Task: estimate the r²SCAN+rVV10 result for a free-standing (110) film of 6 cation layers cut from tetragonal (P42/nmc) ZrO2 (indexed on a 3.6 × 3.6 × 5.2 Å cell, with 2 HCl taken up on each face per 26 Å² cell) (remark: not checked against measurements; it may have no barrier to the lower form; sensitive to the arrangement of H; only metastable; the k-mesh can miss a band edge).
Answer: energy from the valence band maximum to the vacuum level (average of both surfaces) 8.12 eV, E<sub>vac</sub> − E<sub>CBM</sub> averaged over both faces 4.29 eV and theoretical band gap (counting any surface states) 3.82 eV